DFT results

At the DFT (r2SCAN) level, an O atom (bonded to 1 In, 1 Ga and 2 Zn; to 1 In, 1 Ga and 1 Zn without the defect; 3.53 Å from the defect) at interstitial H (charge -1; as a hydroxyl; nearest metals Zn at 2.5 Å, Ga at 2.8 Å, In at 2.9 Å, Zn at 3.0 Å and Ga at 3.1 Å) in amorphous InGaZnO4 (cooled at 270 K/ps) (remark: not checked against measurements; a learned potential made the glass; metals trap two of the electrons, and in HSE06 such forms are almost never as stable as charge +1; includes a lasting rearrangement of the glass; without the cell's charged background, about 0.2 eV higher per unit of positive charge; with the core hole its sign may differ) shows an O 1s binding energy shift without final-state effects, relative to the O average in the defect-free film of -0.07 eV and an O 1s binding energy shift without final-state effects, relative to the same atom in the absence of the defect of 0.01 eV.